Calculated properties

## polar Pca2₁ phase of Hf0.5Zr0.5O2 with 6.25 cat.% Gd and compensating vacancies on 1.56% of O sites, in-plane cell vectors of the polar phase's (001) plane scaled by -1% biaxial strain, own orientation of lowest energy, one special quasi-random Hf15Zr15Gd2O63 cell
r2SCAN meta-GGA results
remark: not checked against measurements
energy relative to the polar Pca21 film: 0.0 meV per formula unit

## bare W(110), tetrakis(dimethylamido)hafnium adsorbed on a full inhibitor layer of CF3COOH (bound by CF3COOH → C2OF3* + O* + ½ H2; 3.4 per nm²), 1.48 nm² cell
transition-state theory on optB88-vdW//r2SCAN+rVV10 results
remark: not checked against measurements; the adsorbed precursor is ionized, so this holds only at about one per cell; with estimated vibrations
Arrhenius activation energy of molecular desorption (250 °C): 1.37 eV
log10 of the rate constant of molecular desorption in s⁻¹ (150 °C): 2.7
log10 of the rate constant of molecular desorption in s⁻¹ (250 °C): 5.9
log10 of the rate constant of molecular desorption in s⁻¹ (350 °C): 8.0